Simulation summary

Within PBE, cesium titanium trichloride (P6₃/mmc) (-1.5% biaxial (0001) strain at constant perpendicular cell length) is found to have a density of states N(E) averaged over approximately E_F ± 0.2 eV of 0.516 states/eV per atom, a spin polarisation of the electronic states near the Fermi level of 87.27 %, a total energy per atom referenced to zero strain of 1.895 meV/atom and a mean biaxial stress (tension positive) of -0.525 GPa. InAlPBi (R3m) (-1.5% biaxial strain in the (0001) plane) was studied in PBE (remark: doubtful), where its density of states N(E) averaged over approximately E_F ± 0.2 eV equals 0.028 states/eV per atom. MnFe₄Co₃ (Cmm2) was studied in MACE-MPA-0 (machine-learned potential) (remark: without LO-TO splitting), where its maximum zone-center phonon frequency (no LO-TO splitting) equals 269 cm-1. CoAl₂ (I4/mmm) was studied in PBE, where its V/N equals 12.9 Å3/atom. Within PET-MAD-S 1.6 (machine-learned potential), TiTa₂NbC₄ (P2/m) is found to have a formation energy from the elements of -0.83 eV per atom. ZrSi₂O₆ (C222) was studied in PBE, where its conduction-band effective mass equals 0.64 m_0. Within vdW-DF2, GaAl2As3 (P-3m1) is found to have a density of states N(E) averaged over approximately E_F ± 0.4 eV of 0.558 states/eV per atom. BaZnFeH₆ (F4̄3m) was studied in PBEsol (remark: without LO-TO splitting), where its maximum zone-center phonon frequency (no LO-TO splitting) equals 1721 cm-1. Within LDA, Zn₃CTe (Pmmm) (under an applied pressure of 4 GPa) is found to have a density of states N(E) averaged over approximately E_F ± 0.2 eV of 0.205 states/eV per atom. Within LDA, Al₂PBi (R3m) (remark: doubtful) is found to have a density of states N(E) averaged over approximately E_F ± 0.2 eV of 0.055 states/eV per atom. Within SevenNet-0 (machine-learned potential), gallium oxide (R3̄) (at the lattice parameters of Al₂O₃) is found to have a bulk elastic modulus of 289 GPa. Experiment gives unstrained Ga2O3 (β, C2/m) a bulk modulus of 202 GPa. Within PET-MAD-S 1.6 (machine-learned potential), In5P3As2 (R3m) (at 3 GPa) is found to have a V/N of 25.6 Å3/atom. copper(I) selenide (Pn3̄m) was studied in PBE+U, where its bulk elastic modulus equals 44 GPa. Within PBEsol, diamond-cubic germanium is found to have a calculated Vickers hardness (empirical relation) of 7.231 GPa, an isotropic aggregate V_P of 4.989 km/s, a transverse elastic wave velocity in the polycrystal of 3.009 km/s and a Θ_D (elastic) of 349.3 K. As measured, it has a microindentation hardness of 7.8 GPa, a longitudinal speed of sound of 5.5 km/s (single crystal), a transverse speed of sound of 3.1 km/s (293 K) and a Debye temperature of 370 K (diamond, 0 K). Within PBEsol, a two-dimensional crystal of bismuth chloride (in-plane strain: +1.2%, biaxial) is found to have a mean nearest-neighbor separation of 2.725 Å, a vertical distance between the top and bottom atoms of 3.094 Å, a distance from chlorine to the closest atom in its first coordination shell of 2.725 Å and a longest Cl–X distance (X = first-shell neighbor) of 2.725 Å. Mo₃SiC₄ (P4̄3m) (at the lattice parameters of Sn₃SiC₄) was studied in PBEsol, where its density of states N(E) averaged over approximately E_F ± 0.2 eV equals 0.771 states/eV per atom. BaV₃Mn₄O₁₂ (P1) was studied in PBE+U, where its largest atomic spin magnetic moment equals 4.540 μB. theta-alumina (+2% axial strain in the [001] direction) was studied in rigid-ion Morse (force field), where its total energy per atom referenced to zero strain equals 1.978 meV/atom and its tension-positive uniaxial stress equals 3.355 GPa. PbMgTa₂N₄ (I4̄m2) was studied in PET-OMat-S (machine-learned potential), where its formation energy from the elements equals -0.29 eV per atom. Sc₄Al₃Ru (Im3̄m) was studied in PBEsol, where its bulk elastic modulus equals 100 GPa. CaIn₂Si₂ (P4mm) (+1% axial strain in the [001] direction) was studied in PBE+D4, where its density of states N(E) averaged over approximately E_F ± 0.2 eV equals 0.166 states/eV per atom, its total energy per atom referenced to zero strain equals 0.430 meV/atom and its tension-positive uniaxial stress equals 0.551 GPa. Within optB86b-vdW, a sheet of Zr2SSe2Te (remark: doubtful) is found to have a density of states N(E) averaged over approximately E_F ± 0.2 eV of 0.101 states/eV per atom. Within PET-OMat-S (machine-learned potential), GdCoAgB2 (I-4m2) is found to have a lowest Γ-point phonon frequency excluding acoustic modes (imaginary reported as negative) of 103.9 cm-1. Within r2SCAN, CrRu₃Si₄ (R3) (remark: doubtful: it includes the strain energy of another functional's geometry) is found to have a formation energy from the elements of -0.55 eV per atom.